crystal; system; functional; remark; Mn_Cu–V_Cu pair migration barrier along [-101] [eV]; Mn_Cu–V_Cu pair migration barrier along [1-21] [eV]
diffusion of Mn along the Cu(111)–TaN(0001) coincidence boundary, with N-terminated WC-type TaN; coincidence-site match of 4:3 surface cells, θ = 30°, TaN strain -0.6%, -0.6%; DFT-PBEsol; "the same calculation in r2SCAN missed its lab check; an idealized interface"; 0.96; 0.96